PET-OMAD-S (machine-learned potential) run on ScBiS2 in C2/c finished: formation energy = -1.3 eV/atom
HSE06 run on TaW3S8 in P-6m2 (remark: doubtful: it includes the strain energy of another functional's geometry) finished: formation energy = -0.9 eV/atom
r2SCAN run on NbHf2SiC4 in P3m1 finished: formation energy = -0.2 eV/atom
PET-OMat-S (machine-learned potential) run on Pd4AgAu2 in C2, C2 order finished: formation energy = -0.1 eV/atom